Calculated properties

DFT (r2SCAN) gives a free-standing 2.95 nm thick (110) film of RuAl (Pm3̄m) (14 layers of atoms, upper face decorated with ordered hydrogen adatoms (7.9 nm⁻²), J ∥ [001], T = 300 K, decomposed by projected weight in spheres around the atoms) (remark: a slightly lower magnetic state may exist) a G_surf/G_total (ballistic, surface states having over 75% of their weight within 5 Å of the surface) of 1 %. DFT (PBEsol) gives a free-standing 4.99 nm thick (110) film of CoAl (Pm3̄m) (thickness 25 ML, temperature 300 K, current direction [001], resolved by atomic-sphere weights) a G_surf/G_total (ballistic, surface states having over 75% of their weight within 5 Å of the surface) of 13 %. DFT (r2SCAN) gives a free-standing 3.03 nm thick (110) film of Cu (Fm3̄m) (thickness 24 ML, temperature 300 K, current direction [11̄0], resolved by atomic-sphere weights) a G_surf/G_total (ballistic, surface states having over 75% of their weight within 5 Å of the surface) of 1 %. DFT (r2SCAN) gives a free-standing 3.07 nm thick (111) film of Al₃Sc (Pm3̄m) (13 layers of atoms, upper face decorated with ordered hydrogen adatoms (3.5 nm⁻²), J ∥ [101̄], T = 300 K, decomposed by projected weight in spheres around the atoms) a G_surf/G_total (ballistic, surface states having over 75% of their weight within 5 Å of the surface) of 4 %. DFT (r2SCAN) predicts that a free-standing 3.08 nm thick (10-10) film of MoP (P6̄m2) (22-atomic-layer film with inequivalent surfaces, P termination on top, at 300 K, current parallel to [0001], atomic-sphere projection) has a G_surf/G_total (ballistic, surface states having over 75% of their weight within 5 Å of the surface) of 10 %. DFT (r2SCAN) gives a free-standing 4.05 nm thick (110) film of NiAl (Pm3̄m) (thickness 20 ML, temperature 300 K, current direction [001], resolved by atomic-sphere weights) a G_surf/G_total (ballistic, surface states having over 75% of their weight within 5 Å of the surface) of 4 %. DFT (r2SCAN) gives a free-standing 3.08 nm thick (100) film of Ag (Fm3̄m) (thickness 15 ML, temperature 300 K, current direction [011], resolved by atomic-sphere weights) a G_surf/G_total (ballistic, surface states having over 75% of their weight within 5 Å of the surface) of 0.0 %. DFT (r2SCAN) gives a free-standing 2.99 nm thick (0001) film of Ru (P6₃/mmc) (14 layers of atoms, upper face decorated with ordered nitrogen adatoms (7.9 nm⁻²), J ∥ [112̄0], T = 300 K, decomposed by projected weight in spheres around the atoms) a G_surf/G_total (ballistic, surface states having over 75% of their weight within 5 Å of the surface) of 4 %.